Simulation summary

Formula & Symmetry & System & Theory & Result \\
\hline
Ga7P2N4Sb & R3m, rhombohedral & - & SG4 & density of states within about 0.4 eV of the Fermi level 0.125 states/eV per atom \\
Sr5CaAg4Zn2 & C2/m & at 8 GPa & DFT-r2SCAN & density of states within about 0.4 eV of the Fermi level 0.646 states/eV per atom \\
Ti3Ag5 & Amm2, orthorhombic & - & DFT-HSE06 & density of states within about 0.4 eV of the Fermi level 0.475 states/eV per atom; spin polarisation near the Fermi level 1.15 %; shear modulus (Hill average) 33.84 GPa; Young's modulus (Hill average) 90.06 GPa; highest zone-centre vibration of the computed cell 215.1 cm⁻¹; largest spin moment on one atom 1.339 μB \\
ordered In3Se1.5S0.5 & Pm, monoclinic & - & DFT-PBEsol & density of states within about 0.4 eV of the Fermi level 0.280 states/eV per atom; highest zone-centre vibration of the computed cell 181.8 cm⁻¹; energy of mixing from In3Se2 and In3S2 in the R-3m structure 2.883 meV/atom \\